DFT results

KC₄ (Immm) was studied in r²SCAN+rVV10, where its mass per unit volume equals 1.52 g/cm^3, its E_compound − E_competing phases equals 10 meV atom⁻¹, its E_coh equals 6.38 eV/atom and its Fermi-level density of states equals 0.29 per eV per atom. ThNiSi (P63/mmc) was studied in r2SCAN meta-GGA, where its mass per unit volume equals 9.07 g/cm^3, its E_compound − E_competing phases equals 12 meV atom⁻¹, its E_coh equals 5.91 eV/atom and its Fermi-level density of states equals 0.71 per eV per atom. NiAs-type CrTe (P6₃/mmc) was studied in r2SCAN meta-GGA, where its mass per unit volume equals 6.27 g/cm^3, its E_compound − E_competing phases equals 28 meV atom⁻¹, its E_coh equals 3.25 eV/atom and its Fermi-level density of states equals 0.38 per eV per atom. Zn₃Tl₂Te₄ (P3̄m1) was studied in r2SCAN meta-GGA, where its mass per unit volume equals 6.62 g/cm^3, its E_compound − E_competing phases equals 78 meV atom⁻¹ and its E_coh equals 2.38 eV/atom.